## La2BCl [R-3m]
HSE results
theoretical band-gap energy: 0.0 eV

## AgCuAl2O4 [P-6m2], +1% biaxial strain in the (0001) plane, other dimensions held
GGA-PBEsol results
remark: doubtful: two programs disagree under PBEsol
theoretical band-gap energy: 1.1 eV

## NaTlS5 [Cm]
HSE results
theoretical band-gap energy: 2.3 eV

## silver gallium selenide [P-4m2], +2.4% strain applied along the [110] axis
evGW0@r²SCAN results
theoretical band-gap energy: 0.8 eV
observed: unstrained AgGaSe2 (I-42d): band gap = 1.83 eV

## CsAcSe2 [P6_3/mmc], biaxially strained by -0.8% in the (11-20) plane
WC results
theoretical band-gap energy: 2.4 eV

## ordered PbS0.25Se0.5Te0.25 [P4mm]
r²SCAN results
theoretical band-gap energy: 0.6 eV

## ordered Mg0.2Cd0.4Zn0.4O [R3m]
r²SCANh results
theoretical band-gap energy: 1.5 eV

## ordered Ga0.5Al0.5N [Pmn2_1], biaxially strained by -1.5% in the (001) plane
DD-RSH-CAM results
theoretical band-gap energy: 5.0 eV

## LiNbO2 [P63/mmc]
r²SCANh results
theoretical band-gap energy: 2.4 eV

## Na2MgPbSe4 [I-4], under 1 GPa
HSE results
theoretical band-gap energy: 2.0 eV

## ordered Cd0.5Mg0.5S0.5Se0.5 [R3m]
r²SCANh results
theoretical band-gap energy: 2.3 eV

## Li2SrSnSe4 [I-42m]
r²SCAN-L results
theoretical band-gap energy: 1.9 eV

## KNaTiF6 [P312], biaxially strained by +3% in the (10-10) plane
evGW0@r²SCAN results
theoretical band-gap energy: 11.1 eV

## Rb2HfBr6 [I4/m]
B1WC results
theoretical band-gap energy: 4.3 eV

## CsRbPdH2 [R3m]
HSE results
theoretical band-gap energy: 2.6 eV

## Ga4CO4 [I-4]
r²SCAN+D3(BJ) results
theoretical band-gap energy: 2.6 eV